DFT results

Y2IrNi3 intermetallic (space group R-3m, rhombohedral), point defect Au_Ir, 1 in 4
functional: BLYP
remark: doubtful: it includes the strain energy of another functional's geometry
substitution energy: 0.69 eV

Nb6MoSn intermetallic (space group Pm-3, cubic), neutral point defect Nb_Mo, 32-atom cell, from the pure elements
functional: BEEF-vdW
remark: doubtful: it includes the strain energy of another functional's geometry
E_f: 0.10 eV